Simulation summary

Calculations on Ti₃Hf₂C₂N₃ [R3m, rhombohedral] with r²SCAN+SOC (remark: doubtful: it includes the strain energy of another functional's geometry) yield an E_form of -1.59 eV per atom.
With DFT (PBEsol), we obtain for YScAlN₃(112̄0) surface [P3m1, trigonal] (4.8 Å thick layer) an electron affinity of 2.86 eV.
Calculations on V substituting for Zr in ZrTi3N4 [Pm-3m] (1 in 4) with r²SCAN+rVV10 (remark: doubtful: it includes the strain energy of another functional's geometry) yield an energy of substitution of 1.04 eV.
Calculations on a neutral Mo vacancy in HfZrWMo3 [R3m] (24-atom cell) with DFT (PBEsol) yield an average outward movement of the atoms coordinating the defect site of -0.111 angstrom and a largest host-atom relaxation distance of 0.128 angstrom.
Calculations on hexagonal diamond silicon(0001) surface (H-capped slab of thickness 6.3 Å) with DFT (PBEsol) yield a valence band maximum below the vacuum level of 4.71 eV.
With optB86b-vdW, we obtain for VWSi₄(100) surface [C2/m, monoclinic] (15.7 Å thick layer) an electron work function of 4.47 eV.
With PET-OMAD-S (machine-learned potential), we obtain for the (11-20) surface of L11 PtPd [R-3m] (5.5 Å film) a surface formation energy of 2.11 J/m^2.
With PBE+D3(BJ), we obtain for ordered GaP₀.₅Sb₀.₅ [P3m1, trigonal] a mean density of states in a window of roughly ±0.4 eV centred on E_F of 0.080 states/eV per atom.